Calculated properties

DFT-r2SCAN predicts that the (Mg_In–Sn_In) defect complex in bixbyite indium(III) oxide (in its lowest form at each charge) (remark: the supercell may bias an open shell's anisotropy; not checked against measurements) has an algebraically smallest eigenvalue of P_ij, the elastic dipole tensor, in the +1 charge state with E_F at the valence-band edge (positive if the crystal expands) of -10.4 eV, a second-largest principal value of the elastic dipole tensor P_ij at q = +1 with the Fermi level at the valence band edge (positive sign for expansion) of -6.3 eV and a maximum eigenvalue of the elastic dipole tensor P_ij for q = +1 and E_F = E_VBM (positive = expansive) of -4.2 eV. DFT-r2SCAN gives an O atom (bonded to 1 In and 3 Zn; 3.83 Å from the defect) at an O vacancy holding two H (charge +2; as one H on metal and a hydroxyl; the missing O was bonded to 4 Zn; nearest metals Zn at 1.9 Å, Zn at 2.0 Å, Zn at 2.2 Å, Zn at 2.4 Å and Zn at 2.7 Å) in a-InZnO (In:Zn = 1:5) (remark: such values missed their lab check; a learned potential made the glass) a ¹⁷O QCC (C_Q) of 2.66 MHz and an EFG asymmetry parameter η of 0.74. DFT-HSE06 gives a S_O center in baddeleyite (zirconium dioxide) (charge +1, spin 1/2, on the O site with 3 Zr at a mean 2.09 Å, about C1 symmetry, nucleus: Zr with 6 O at 2.06 to 2.27 Å and 1 S at 2.45 Å, 2.45 Å from the atom with the most spin) (remark: this charge is never the stable one) a spin-up minus spin-down electron count in the atom's Voronoi cell of 0.012 electrons, a s-orbital spin population in the atom's PAW sphere of 0.001 electrons, a N_p↑ − N_p↓ in the atom's PAW sphere of 0.001 electrons and a d contribution to the site's PAW-sphere spin magnetisation of 0.005 electrons. HISS + one-dimensional multiphonon theory with HSE06 coupling gives N on O's site in alpha-quartz GeO2 (P3121) (net spin 2 μB at charge +1 and 1 μB at charge 0) (remark: the same atoms are lower as another defect; such values missed their lab check badly, and real capture can be far faster) a hole capture cross-section σ_p at 300 K via direct multiphonon emission, defect charge q = 0 before capture of 1.3e-15 cm². r2SCAN+rVV10 predicts that a C atom (bonded to F and 2 C, and to N of the surface) of intact adsorbed hexafluorobutadiene on bare β-Si3N4 (0001) surface (coverage 0.67 per nm²) (remark: the surface is metastable, as it has a lower form; at best metastable, as a reacted form is lower) has a bonded C–F distance of 1.39 Å, a minimum C–C bond length of 1.51 Å, an upper end of the C–C bond-length range of 1.60 Å, a bond length between adsorbate C and surface N of 1.43 Å and a height z (z = 0 at the top heavy atom of the adsorbate-free surface) of 1.1 Å. r2SCAN+rVV10 gives one H2 molecule in amorphous-phase HfAl2O5 (at one cell's bottleneck, in a ring of 3 Al, 2 Hf and 5 O atoms, centred 1.85 Å from the nearest atom of the undisturbed glass, closest contact H to O 1.79 Å) (remark: a learned potential made the glass; for the intact gas, which may also react with the glass) a site-to-site jump distance across the barrier of 3.9 Å, a net displacement of the most displaced host atom in the barrier-crossing event of 0.2 Å, a single-hop migration barrier from the shallower site (coarser settings) of 1.12 eV and an energy barrier for that single jump from its lower-energy side at coarser settings of 1.25 eV. LAK on r2SCAN geometries predicts that an In atom (bonded to 5 O; 3.04 Å from the defect) at interstitial H (charge +1; as a hydroxyl; nearest metals In at 2.6 Å, In at 2.6 Å, Ga at 2.6 Å, Ga at 2.7 Å and In at 3.0 Å) in a-InGaZnO (In:Ga:Zn = 3:2:1) (remark: such values missed their lab check, which had only other elements; a learned potential made the glass) has an indium-115 quadrupolar coupling C_Q of 229 MHz. optB88-vdW on rev-vdW-DF2 geometries gives an ordered monolayer of the phosphonic acid C7H9O3P (R-PO(OH)2 → RPO3H* + ½ H2, R = benzyl) on pristine (111) facet of Pt (5 molecules per nm², 2 per cell) (remark: not checked against measurements; noisy by about 0.05 eV) a surface work function prior to functionalisation of 5.98 eV. harmonic transition-state theory on rev-vdW-DF2 gives the reaction Al(EtCp)(CH3)2* → Al(EtCp)(CH3)* + CH3* on Al-terminated RuAl(100) (remark: this method missed its lab check on barriers; an adsorbate's ring lies on the surface, and has nearly left its metal) a log10 k_fwd (s⁻¹) at 200 °C of 3.0, a log10 k_fwd (s⁻¹) at 300 °C of 4.9 and a log10 k_fwd (s⁻¹) at 400 °C of 6.2. ωB97M-V//ωB97X-D3(BJ) predicts that the gas-phase oxidative addition NbHCp2 + CH3OH → NbH2(CH3O)Cp2 (remark: this method missed its lab check on activation energies) has a ΔH‡ (298 K, singlet path, vs. separated reactants) of 27.1 kJ mol⁻¹. r2SCAN on HSE06 geometries predicts that vanadium (V, which isn't a vacancy) on C's site in C (Fd-3m) (charge -1, spin 1, about Td symmetry, nucleus: V with 12 C at 1.82 to 2.57 Å, part of the defect and with the most spin) (remark: not checked against measurements) has a C_Q(⁵¹V) of 0.00 MHz. DFT-r2SCAN predicts that Mg_Ga with added H near the a-HfO2/a-InGaZnO4 interface (3.1 Å into the amorphous InGaZnO4 from interface 1) (remark: one site in one model; shallow levels aren't counted; its depth differs with its charge) has an equilibrium charge state for E_F = E_VBM of a-InGaZnO4 of 2 e and a stable charge state at the CBM of amorphous InGaZnO4 of 0.00 e. r2SCAN ΔSCF on r2SCAN+rVV10 geometries gives a Cl atom (in Cl3Si; bonded to Si, and to Zn of the surface; Cl-Si 2.10 Å, Cl-surface Zn 2.56 Å) of the adsorbed product of the step Si2Cl6 → SiCl3* + SiCl3* (SiCl3 = trichlorosilyl) on bare (10-10) facet of hexagonal wurtzite ZnO (coverage 0.75 per nm²) (remark: its lab check passed, but had no case like this; the product may have lower forms) a Cl 2p3/2 core-level binding energy (CLBE, from the surface's pre-adsorption vacuum level, aligned to one measured peak) of 205.75 eV. DFT-HSE06 gives the (Ga_Si–Co_i) defect complex in diamond cubic silicon (charge 0, spin 1, about C3v symmetry) a summed spin population Σρ(Co) of 1.81 electrons, a summed spin population Σρ(Ga) of 0.05 electrons and a summed spin population Σρ(Si) of 0.14 electrons. DD-PBE0 predicts that a single H trapped at an O vacancy in amorphous In–Sn–O with an In:Sn cation ratio of 5:1 (mean over sites) (remark: a learned potential made the glass; not checked against measurements; in r2SCAN it would probably ionise first at some sites) has an easiest single-hop barrier for conversion of metal-bound hydrogen to hydroxyl, charge state +1 of 1.19 eV. RPBE//r2SCAN+rVV10 predicts that the etch step (*Ge)GeHCl2 → *GeCl + GeHCl(g) (GeHCl leaving) on slab of Ge(111) whose top-layer atoms are each capped with one H (1.25 nm² cell) (remark: not checked against measurements) has a reaction energy to the adsorbed final state, before desorption of 0.97 eV. HSE06 on r2SCAN geometries predicts that an O atom (bonded to 4 In at 2.11 to 2.46 Å) in a-InZnO (In:Zn = 5:1) (defect-free, quenched sample 3) (remark: such values missed their lab check; a learned potential made the glass) has a ¹⁷O QCC (C_Q) of 3.63 MHz. DFT-HSE06 gives the (Li_Ga–Ti_Ga) defect complex in monoclinic gallium(III) oxide (charge +2, spin 3/2, on the Ga site with 4 O at a mean 1.84 Å and the Ga site with 6 O at a mean 2.00 Å, about Cs symmetry, nucleus: Ti with 6 O at 1.88 to 2.13 Å, part of the defect, 3.65 Å from the atom with the most spin) (remark: not checked against measurements; the ground state is unsure; the sign means little, as η is near 1) an e²qQ/h of ⁴⁷Ti of 29.7 MHz and an EFG asymmetry parameter η of 0.98. PBE0-D3(BJ)//ωB97X-D3(BJ) gives the gas-phase dissociative ionization e⁻ + PCl2(hmds) → PCl(hmds) + Cl⁺ + 2 e⁻ (hmds: bis(trimethylsilyl)amido) (remark: not checked against measurements) a thermodynamic threshold (T = 0 K) of 16.32 eV. optB86b-vdW on r2SCAN geometries gives a Be_Mo center in molybdenum disilicide (MoSi2) (#139) (rich limits set by the pure elements or spontaneous vacancies, ignoring other compounds) (remark: not checked against measurements; may not be converged with the cell's size) a dissolution energy of Be from bulk Be (Mo-rich) of 3.79 eV and a dissolution energy of Be from bulk Be (Si-rich) of 2.41 eV. r2SCAN on HSE06 geometries gives the (Ga_Al–Zn_Al) defect complex in alpha-aluminum oxide (charge 0, spin 1/2, about C1 symmetry, nucleus: Al with 6 O at 1.83 to 1.98 Å, 1.88 Å from the atom with the most spin) (remark: HSE06, which gave the structure, may spread the hole too far) a ²⁷Al nuclear quadrupole coupling constant (NQCC) of -2.11 MHz and a spin-up minus spin-down electron count in the atom's Voronoi cell of -0.004 electrons. RPBE//rev-vdW-DF2 predicts that the reaction Ru(hfac)2(CO)2* → Ru(hfac)2(CO)* + CO* on Ru(0001) precovered with 15.7 Zn per nm² (1.59 nm² cell, hfac: hexafluoroacetylacetonate) (remark: the reactant is unbound in this method, so this means little) has an intrinsic activation energy of the surface step, from the adsorbed reactant of 2.85 eV. DFT-r2SCAN predicts that an added Cl atom (bonded to 5 Ti at 2.31 to 2.40 Å; 0.8 Å into the electrode from the electrode's outer plane) at Cl on C's site (0.8 Å into the electrode from the electrode's outer plane) in a stack of m-phase HfO2(001) contacted on both sides by Ti3AlC(001) (remark: one small model of the interface; includes a wider rearrangement of the stack; the stack's own moments are left out) has a Bader partial charge q of chlorine (ground state) of -1.20 e. DFT-HSE06 predicts that a Ge dangling bond (backed by two Ge and one Si) with added Cl near the interface of SiO2 on relaxed Si0.25Ge0.75(001) (0.5 Å into the Si0.25Ge0.75 from interface 2) (remark: one site in one model; the site was built around H, so may be tight; a lower structure may be missing; not checked against measurements) has an E_bind of Cl (isolated-atom reference, positive = stable against loss of the atom), same charge 0 with and without the atom of 3.35 eV, an E_bind(Cl) (relative to the isolated atom, ε_F at the VBM of Si0.25Ge0.75, positive if exothermic) of 3.35 eV, a binding energy relative to an isolated Cl atom with the Fermi level at midgap of Si0.25Ge0.75 (positive = bound) of 3.27 eV and a chlorine binding energy referenced to the isolated atom in the n-type limit (Fermi energy at the CBM of Si0.25Ge0.75, positive if favorable) of 2.86 eV. r2SCAN+rVV10 predicts that a surface Co atom (bonded to 9 Co, and to N of the adsorbate; 0.3 Å above the adsorbate-free surface's top heavy atom) beside intact adsorbed NEt3 on pristine cobalt (0001) substrate (coverage 1.19 per nm²) has a minimum Co–Co bond length of 2.49 Å, an upper end of the Co–Co bond-length range of 2.61 Å and a surface–adsorbate Co–N bond length of 2.28 Å. r2SCAN on HSE06 geometries predicts that the (In_Hf–Zr_Hf) defect complex in monoclinic hafnia (charge +1, spin 1, about C1 symmetry, nucleus: In with 6 O at 2.08 to 2.33 Å, part of the defect, 2.2 Å from the atom with the most spin) has an indium-115 quadrupole coupling constant eQV_zz/h of 121 MHz and a spin-up minus spin-down electron count in the atom's Voronoi cell of -0.003 electrons. rev-vdW-DF2 gives CO-precovered Ir(111) (7.8 CO per nm²) with adsorbed OH (1.03 nm² cell) a sum of net atomic Bader charges over the adsorbate of -0.42 e, an adsorption-induced work function change of 0.00 eV and a highest harmonic vibrational frequency of the adsorbate of 3635 cm⁻¹. harmonic transition-state theory on rev-vdW-DF2 predicts that scission of surface-bound Mo(CH2CHCH2)3(CH2CHCH) into surface-bound Mo(CH2CHCH2)3 and CH2CHCH on Mo(110) predosed with O to 9.1 atoms/nm² (1.75 nm² cell) (remark: this method missed its lab check on clean surfaces' barriers) has a log10 k_fwd (s⁻¹) at 200 °C of 9.0, a log10 k_fwd (s⁻¹) at 300 °C of 9.8, a log10 k_fwd (s⁻¹) at 400 °C of 10.4 and a log10 of the reverse rate constant in s⁻¹ at 300 °C, per site at unit coverages of 1.5. r2SCAN+rVV10//rev-vdW-DF2 predicts that atomic hydrogen overlayer on the rhodium (100) surface (1.16 nm² cell) has a mean formation energy per adsorbate at 16.3 per nm², against H2(g) of -0.58 eV, a mean formation energy per adsorbate at 21.5 per nm², against H2(g) of -0.54 eV and a mean formation energy per adsorbate at 23.2 per nm², against H2(g) of -0.52 eV. DFT (LDA) gives cation-codoped polar orthorhombic Hf0.5Zr0.5O2 containing Mg (6.25% of cation sites) and Nb (12.5% of cation sites) (stress-free, one quasi-random Hf13Zr13Nb4Mg2O64 cell) (remark: not checked against measurements) an orientationally averaged ε_∞ of 5.48. DFT (LDA) predicts that antipolar orthorhombic (Pbca) Hf0.75Zr0.25O2 with Ga on 12.5% of the cation sites and compensating vacancies on 3.12% of the O sites (stress-free, one quasi-random Hf21Zr7Ga4O62 cell) (remark: not checked against measurements) has a ΔE vs. Pca2_1 of 12.2 meV per formula unit. r2SCAN+rVV10 gives Ti-substituted Pca2₁ HfO2, 12.5% of cation sites (clamped to the polar phase's (001) plane at 0% biaxial strain, in its own lowest orientation, one quasi-random Hf28Ti4O64 cell) (remark: not checked against measurements) a shortest cell edge in the pseudocubic setting of 4.978 Å, an intermediate pseudo-cubic cell parameter of 5.017 Å and a longest pseudocubic lattice constant of 5.212 Å.